Calculated properties

1T-vanadium diselenide (space group P3̄m1) / r²SCAN+rVV10 / NN V–Se separation 2.49 Å
Cu₃Ba₂LiO₆ (space group Fmmm), (001) slab, terminated by a half layer of Ba, with 2 O beneath / r2SCAN / outward shift δz of outer Ba atoms with respect to mid-slab -0.22 Å
SnCdAg₂S₄ (space group Pc), Ag-site vacancy, Wyck. 2a, frac. coords. 0.26 0.33 0.75, most defect-favoring growth limit / r²SCAN+rVV10 with HSE06 band edges / defect formation energy at the valence band maximum (q = +1) 1.56 eV / defect formation energy at the valence band maximum (q = 0) 1.36 eV / defect formation energy at the valence band maximum (q = -1) 1.46 eV
zincblende Si₀.₅Ge₀.₅, Sb replacing Si complexed with Sb replacing Si, alloy with ordered site occupancy / r2SCAN / relative energy of the most stable configuration found at 5.55 Å separation (q = +2, closest pair set to zero) -0.10 eV